{"formula": "TaMo (B₂) with Mo richness of 0.28", "xc": "Our DFT code (PBE, five facets)", "mean surface energy ⟨γ⟩ [J/m2]": 2.76, "workfunction spread [meV]": 471, "average surface stress [N/m]": 1.10}
{"formula": "HfOs (B2) at Os richness 1", "xc": "VASP (PBEsol)", "mean surface energy ⟨γ⟩ [J/m2]": 2.80, "workfunction spread [meV]": 618, "average surface stress [N/m]": 3.08}
{"formula": "TiOs (B₂) with Os richness of 0", "xc": "Our DFT code (PBE, five facets)", "mean surface energy ⟨γ⟩ [J/m2]": 1.80, "dominant facet fraction [%]": 57.9, "average surface stress [N/m]": 1.46}